the reaction CH3CHCH* → CH3CCH* + H* on Ru(10-15) | rev-vdW-DF2 (remark: this method missed its lab check) | activation energy from the adsorbed reactant: 0.14 eV
bond scission of adsorbed BNB that gives BN* and B* on molybdenum (321) | r2SCAN+rVV10//rev-vdW-DF2 (remark: the same calculation in rev-vdW-DF2 missed its lab check; a lower path, on which other bonds change too, may exist) | activation energy from the adsorbed reactant: 0.56 eV